Simulation summary

According to GGA-PBEsol, Th2As2Se [No. 164] has a stiffness matrix element C44 of 41.02 GPa, a ν_VRH of 0.399, a longitudinal acoustic velocity (polycrystalline average) of 3.598 km s⁻¹, a polycrystalline shear wave velocity of 1.475 km s⁻¹ and a ΘD (elastic) of 166.5 K.
According to GGA-PBEsol, Zn3SnS2Se2 [No. 65] has a calculated band-gap energy of 0.00 eV.
At the PET-OMat-S (machine-learned potential) level, MgRh5 [No. 155] shows a bulk modulus of 188 GPa.
At the PET-OMAD-S (machine-learned potential) level, YSc2InN4 [No. 65] shows an arithmetic mean of the Voigt and Reuss shear moduli of 115.1 GPa, a Young's modulus E in the Hill approximation of 286.0 GPa, a ν_VRH of 0.243, a longitudinal acoustic velocity (polycrystalline average) of 7.582 km s⁻¹, a polycrystalline shear wave velocity of 4.419 km s⁻¹ and a ΘD (elastic) of 631.9 K.
At the PET-OMat-S (machine-learned potential) level, MgZr3Ir2NiAl2 [No. 38] shows a volume of 17.4 A^3/atom.
At the DFT-LDA level, Y4MnFeZn2C2 [No. 139] (remark: doubtful: it includes the strain energy of another functional's geometry) shows a ΔEf of -0.36 eV per atom.
At the GGA-PBEsol level, CsMg2GaSe4 [No. 121] shows a polycrystalline shear wave velocity of 1.753 km s⁻¹ and a ΘD (elastic) of 193.0 K.
According to HSE06+D3(BJ), β-oxalic acid (C2H2O4) (remark: without LO-TO splitting) has a maximum zone-center phonon frequency (no LO-TO splitting) of 3028 1/cm.